r²SCAN run on 4H-SiC, V(Si)-B(C), on the hexagonal C and hexagonal Si sites, net moment 0 μB at charge +1 and 1 μB at charge 0 (remark: one charge is never the lowest (negative U); the same atoms are lower as another defect; the spin is unsure; it has rearranged away from the named sites; this method missed its lab check) finished: ε(+1/0) − Ev = 1.82 eV, Ec − ε(+1/0) = 0.78 eV